Crystal; Symmetry; System; Theory; Mean outward shift of the defect site's first shell of neighbours [Å]; Largest shift of a host atom [Å]
monoclinic In₃Ga₃Al₂Sb₈ (indium gallium aluminum antimonide); Cm; neutral Ga-site vacancy (site 1 of 3), 48-site supercell; DFT-r2SCAN; -0.501; 2.113
rhombohedral V₂ZnN (vanadium zinc nitride); R3̄m; neutral N-site vacancy, 28-site supercell; DFT-r2SCAN; -0.084; 0.093
monoclinic HgZn₇SeTe₇; Pm; neutral Zn-site vacancy (site 2 of 7), 32-site supercell; DFT-r2SCAN; -0.136; 0.208
Zn7S2Te5; R3m; neutral Te-on-Zn antisite (site 7 of 7), 42-atom cell; DFT-HSE06; 0.319; 0.431
monoclinic NiCu₃ intermetallic; C2/m; neutral Cu-site vacancy (site 2 of 3), 32-site supercell; DFT-r2SCAN; -0.029; 0.051
monoclinic NaIn₂GaI₄ (sodium indium gallium iodide); P2/m; neutral Na-site vacancy, 32-site supercell; DFT-PBEsol; 0.041; 0.077
Rb2AgCl7; C2/m; neutral Rb vacancy, 40-atom cell; DFT-r2SCAN; 0.104; 0.251
tetragonal Ca₂ZnSn intermetallic; P4/mmm; neutral Ca-site vacancy, 32-site supercell; DFT-r2SCAN; -0.713; 1.134
tetragonal Ta₃Ge₂ (tantalum germanide); P4/mbm; neutral Ge-site vacancy, 30-site supercell; DFT-r2SCAN; -0.074; 0.212
monoclinic Ca₃Au₂Zn₉ intermetallic; C2/m; neutral Zn-site vacancy (9-fold site), 28-site supercell; DFT-r2SCAN; -0.038; 0.284
Ge13C; I-4m2; neutral Ge vacancy (site 6 of 7), 28-atom cell; DFT-r2SCAN; -0.170; 0.243
YPd2Al; P63/mmc; neutral Y-on-Al antisite, 32-atom cell; DFT-r2SCAN; 0.120; 0.121